Simulation summary

compound & case & theory & remark & shortest edge of the pseudocubic cell [Å] & middle edge of the pseudocubic cell [Å] & longest edge of the pseudocubic cell [Å] \\
\hline
antipolar Pbca phase of Hf0.5Zr0.5O2 with Ga substituted on 6.25% of the cation sites and 1.56% of the O sites vacant for charge compensation & on a (001) polar-phase template at 0% epitaxial strain, in its own energetically favored orientation, one Hf15Zr15Ga2O63 quasirandom configuration & r2SCAN & not checked against measurements & 5.017 & 5.038 & 5.264 \\
Sr-doped monoclinic ZrO2 (P21/c) with Sr on 6.25% of cation sites and charge-compensating vacancies on 3.12% of O sites & on a (001) polar-phase template at +2% epitaxial strain, in its own energetically favored orientation, one Zr30Sr2O62 quasirandom configuration & LDA & not checked against measurements & 5.122 & 5.131 & 5.338 \\
Mg-doped monoclinic HfO2 (P21/c) with Mg on 3.12% of cation sites and charge-compensating vacancies on 1.56% of O sites & on a (001) polar-phase template at +2% epitaxial strain, in its own energetically favored orientation, one Hf31MgO63 quasirandom configuration & PBEsol & not checked against measurements & 5.116 & 5.117 & 5.325 \\
Si-alloyed polar Pca2₁ Hf0.5Zr0.5O2 with Si on 6.25% of cation sites & on a (001) polar-phase template at 0% epitaxial strain, in its own energetically favored orientation, one Hf15Zr15Si2O64 quasirandom configuration & PBEsol & not checked against measurements & 5.018 & 5.024 & 5.283 \\
tetragonal (P42/nmc) Hf0.5Zr0.5O2 with Y on 3.12% of the cation sites and H on 1.56% of the anion sites & stress-free, one quasi-random Zr16Hf15YO63H cell & r2SCAN & not checked against measurements & 5.082 & 5.084 & 5.217 \\
La/P co-substituted HfO2 (monoclinic, P21/c) with cation fractions of 9.38% and 9.38%, respectively & zero pressure, one Hf26La3P3O64 SQS & r2SCAN & not checked against measurements & 5.142 & 5.259 & 5.390 \\
Ca-doped m-ZrO2 (space group P21/c), 3.12 cat.% Ca, with 1.56% compensating and 3.12% uncompensated vacancies on the O sites & zero pressure, one Zr31CaO61 SQS & LDA & not checked against measurements; only r2SCAN+rVV10 found the lowest electronic state & 5.088 & 5.177 & 5.237 \\
yttrium- and fluorine-doped tetragonal HfO2 (space group P42/nmc) with Y on 3.12% of the cation sites and F on 1.56% of the anion sites & zero pressure, one Hf31YO63F SQS & PBEsol & not checked against measurements & 5.056 & 5.056 & 5.177 \\
tetragonal (P42/nmc) Hf0.5Zr0.5O2 with Al on 12.5% of the cation sites and W on 6.25% of the cation sites & stress-free, one quasi-random Hf13Zr13Al4W2O64 cell & HSE06 & not checked against measurements; the tetragonal cell is distorted, and is tetragonal only on average & 5.027 & 5.045 & 5.234 \\
monoclinic (P21/c) ZrO2 with Lu on 3.12% of the cation sites and Ta on 3.12% of the cation sites & stress-free, one quasi-random Zr30LuTaO64 cell & HSE06 & not checked against measurements & 5.151 & 5.197 & 5.325 \\
monoclinic (P21/c) ZrO2 with Ba on 6.25% of the cation sites and W on 6.25% of the cation sites & stress-free, one quasi-random Zr28Ba2W2O64 cell & r2SCAN+rVV10 & not checked against measurements & 5.196 & 5.208 & 5.431 \\
(Ba, Mo)-codoped t-HfO2 (P42/nmc) with dopants on 6.25% and 6.25% of cation sites, respectively & zero pressure, one Hf28Ba2Mo2O64 SQS & PBEsol & not checked against measurements; the tetragonal cell is distorted, and is tetragonal only on average & 5.113 & 5.139 & 5.201 \\
antipolar Pbca phase of HfO2 with 3.12% C substitution on the cation sublattice & zero pressure, one Hf31CO64 SQS & r2SCAN+rVV10 & not checked against measurements & 5.000 & 5.053 & 5.217 \\
antipolar orthorhombic (Pbca) HfO2 with Mg on 9.38% of the cation sites and compensating vacancies on 4.69% of the O sites & stress-free, one quasi-random Hf29Mg3O61 cell & r2SCAN & not checked against measurements & 5.021 & 5.096 & 5.182 \\
monoclinic (P21/c) Hf0.5Zr0.5O2 with Mn on 3.12% of the cation sites and compensating vacancies on 1.56% of the O sites & stress-free, one quasi-random Zr16Hf15MnO63 cell & LDA & not checked against measurements & 5.073 & 5.153 & 5.234 \\
antipolar Pbca phase of Hf0.5Zr0.5O2 with 12.5% Ce substitution on the cation sublattice & zero pressure, one Hf14Zr14Ce4O64 SQS & r2SCAN & - & 5.086 & 5.135 & 5.286 \\
La-doped m-HfO2 (P21/c, 6.25% cation substitution, 1.56% of O sites vacant for charge compensation, dopants filling successive cation planes normal to the polar-phase c axis) & no external stress, supercell composition Hf30La2O63 & r2SCAN+rVV10 & not checked against measurements & 5.133 & 5.216 & 5.280 \\
polar Pca2₁ ZrO2 containing Mg on 3.12% of cation sites together with compensating O-site vacancies on 1.56% of O sites & on a (001) polar-phase template at +2% epitaxial strain, in its own energetically favored orientation, one Zr31MgO63 quasirandom configuration & LDA & not checked against measurements & 4.949 & 5.115 & 5.307 \\
Al/W co-substituted Hf0.5Zr0.5O2 (monoclinic, P21/c) with cation fractions of 6.25% and 3.12%, respectively & zero pressure, one Zr15Hf14Al2WO64 SQS & r2SCAN & not checked against measurements & 5.110 & 5.146 & 5.329 \\
HfO2:Al,Ge (P21/c monoclinic), Al on 12.5% and Ge on 6.25% of cation sites, compensating vacancies on 3.12% of O sites & zero pressure, one Hf26Al4Ge2O62 SQS & HSE06 & not checked against measurements & 5.093 & 5.095 & 5.277 \\
monoclinic (P21/c) Hf0.5Zr0.5O2 & clamped to the polar phase's (011) plane at -1% biaxial strain, in its own lowest orientation, one quasi-random Hf16Zr16O64 cell & r2SCAN+rVV10 & not checked against measurements & 5.116 & 5.198 & 5.391 \\
antipolar Pbca polymorph of ZrO2 co-substituted with aluminum (3.12% of metal sites) and scandium (3.12% of metal sites) and compensated by oxygen vacancies (1.56% of oxygen sites) & zero pressure, one Zr30AlScO63 SQS & r2SCAN+rVV10 & not checked against measurements & 5.025 & 5.081 & 5.242 \\
Lu-doped monoclinic ZrO2 (P21/c) with Lu on 6.25% of cation sites and charge-compensating vacancies on 1.56% of O sites & on a (001) polar-phase template at +2% epitaxial strain, in its own energetically favored orientation, one Zr30Lu2O63 quasirandom configuration & r2SCAN & not checked against measurements & 5.180 & 5.184 & 5.395 \\
antipolar orthorhombic (Pbca) ZrO2 with Ge on 6.25% of the cation sites & clamped to the polar phase's (111) plane at 0% biaxial strain, in its own lowest orientation, one quasi-random Zr30Ge2O64 cell & LDA & not checked against measurements & 4.982 & 5.026 & 5.205 \\